Simulation summary

| Compound | System | Theory | Remark | Result |
|---|---|---|---|---|
| Ir_3 on clean TiC(100) | best structure from the search, no reaction with the substrate | r2SCAN+rVV10 | this method missed its lab check | binding energy per atom against isolated adatoms (positive if bound) 0.87 eV; energy to detach one atom as an isolated adatom 1.56 eV; energy per atom relative to the bulk metal 1.63 eV; binding energy per atom against free atoms (positive if bound) 5.95 eV |
| Mo(cyclo-CCHCHCHCH)(CH2CHCH2)(CO)2* → Mo(CH2CHCH2)(CO)2* + cyclo-CCHCHCHCH* on Mo(110) | - | RPBE//rev-vdW-DF2 | this method puts whole depositions too far uphill | reaction energy (each species adsorbed separately) -0.09 eV |